AgZn2InTe4 [I-4], (110) surface | r²SCAN+rVV10 (remark: may be polar) | E_surf: 0.46 J/m^2
CuZn2 [Cmcm], spin-orbit: if heavy | phonons alone in r²SCAN, at 300 K | phonon-limited electrical resistivity at 300 K: 4.02 micro-ohm cm | r2SCAN electron mean free path at 300 K, including any spin-orbit correction: 20.2 nm
Mo8Si15 [C2/m] | r²SCAN | volume per atom: 13.4 Å^3/atom
LiAuGe2Cl6 [Pa-3], (110) surface | r²SCAN | E_surf: 0.13 J/m^2